{"compound": "amorphous SiO2 after drying, with 1.4 free OH/nm² and exposed, strained Si centers", "system": "C atom (in C6H10; bonded to 3 H and C; one of 2 alike) of reacted 3-hexyne (inserted into a surface Si-O bond), coverage 0.69 per nm²", "method": "r²SCAN ΔSCF on r²SCAN+rVV10 geometries", "remark": "its lab check passed, but had no case like this; one small patch, and a learned potential made the glass; the surface is metastable, as it has a lower form; other products may be lower", "core-level C 1s binding energy (from the vacuum level of the adsorbate-free surface, calibrated to one measured line) [eV]": 290.44}
{"compound": "Ru(0001), with a quarter layer of O in hcp hollows (2×2)", "system": "C atom (in C2H6N; bonded to 3 H and N; C-N 1.46 Å) of the adsorbed product of the step Hf(NMe2)4 → Hf(NMe2)3* + NMe2*, coverage 0.99 per nm²", "method": "PBEsol ΔSCF on r²SCAN+rVV10 geometries", "remark": "its lab check passed, but had no case like this; the product may have lower forms", "core-level C 1s binding energy (from the Fermi level, calibrated to one measured line) [eV]": 285.27}
{"compound": "bare Mo(110)", "system": "C atom (in C2H5; bonded to 3 H and C, and to Mo of the surface) of reacted AlEt3 (split into C4H10Al (on Mo) and C2H5 (on Mo)), coverage 0.89 per nm²", "method": "r²SCAN ΔSCF on r²SCAN+rVV10 geometries", "remark": "its lab check passed, but had no case like this; other products may be lower", "core-level C 1s binding energy (from the Fermi level, calibrated to one measured line) [eV]": 285.26}
{"compound": "bare m-HfO2(-111) surface", "system": "C atom (in C9H24HfN3; bonded to 3 H and N; C-N 1.46 Å) of the adsorbed product of the step Hf(NEtMe)4 → Hf(NEtMe)3* + NEtMe*, coverage 0.76 per nm²", "method": "PBEsol ΔSCF on r²SCAN+rVV10 geometries", "remark": "its lab check passed, but had no case like this; the product may have lower forms", "core-level C 1s binding energy (from the vacuum level of the adsorbate-free surface, calibrated to one measured line) [eV]": 290.44}
{"compound": "bare Si(100), with buckled dimers (p(2×2))", "system": "C atom (bonded to 3 H and Si; one of 3 alike) of intact adsorbed SiMe3Cl, coverage 0.85 per nm²", "method": "HSE06 ΔSCF on r²SCAN+rVV10 geometries", "remark": "its lab check passed, but had no case like this; at best metastable, as a reacted form is lower", "core-level C 1s binding energy (from the vacuum level of the adsorbate-free surface, calibrated to one measured line) [eV]": 289.87}